{"compound": "wurtzite GaN", "system": "(Mn_{Ga} + Al_{Ga}) complex, charge -1, spin 5/2, about C1 symmetry, nucleus: Ga with 4 N at 1.90 to 1.96 Å, 3.2 Å from the atom with the most spin, mean of 2 alike", "method": "r²SCAN on HSE06 geometries", "remark": "the isotropic part lacks core polarization; in a test radical the isotropic part was over 25% off the all-electron value", "A_iso(⁶⁹Ga) [MHz]": 10.5, "⁶⁹Ga anisotropic hyperfine parameter b (A∥ = a + 2b) [MHz]": 0.54}
{"compound": "amorphous indium gallium zinc oxide with an atomic ratio of In:Ga:Zn = 2:1:3", "system": "O atom (bonded to 2 In, 1 Ga and 1 Zn; 3.82 Å from the defect) at an O vacancy holding one H (charge -1; as H on metal; the missing O was bonded to 3 In; nearest metals In at 2.1 Å, In at 2.6 Å, In at 2.6 Å, Ga at 2.6 Å and Ga at 3.1 Å)", "method": "DFT-r2SCAN", "remark": "not checked against measurements; a learned potential made the glass; the structure isn't a minimum in HSE06; it may ionize in a larger cell; metals trap two of the electrons, and in HSE06 such forms are almost never as stable as charge +1; without the cell's charged background, about 0.2 eV higher per unit of positive charge; with the core hole its sign may differ", "O 1s binding energy shift in the initial-state approximation, relative to the O mean in the pristine film [eV]": 0.02, "initial-state O 1s core-level shift (CLS) from the same atom's binding energy in the pristine structure [eV]": 0.05}